DFT results

1. Ca2Ga2Sn (Cmmm, no. 65): DFT (r2SCAN) width of hyperbolic range 0.00 eV, mean interband ε2 from 800 to 2500 nm 22
2. RuRh4Ga5 (P4/mmm, no. 123): DFT (r2SCAN) interband ε2 (0.5 eV) 35, interband ε2 (0.75 eV) 23, interband ε2 (1 eV) 21, interband ε2 (1.25 eV) 21, interband ε2 (1.5 eV) 18, interband ε2 (2 eV) 16
3. Li2TeO4 (P4122, no. 91): DFT (r2SCAN) bulk over shear modulus 1.63, longitudinal sound speed 5.50 km/s, transverse sound speed 3.20 km/s, mean sound speed 3.55 km/s, Debye temperature 477 K, minimum lattice thermal conductivity 1.4 W/(m K)
4. Na4Cd3Se5 (Pnma, no. 62): r²SCAN+rVV10 shifted to the HSE06 gap refractive index at 589 nm (along a) 2.61, refractive index at 589 nm (along b) 2.61, refractive index at 589 nm (along c) 2.58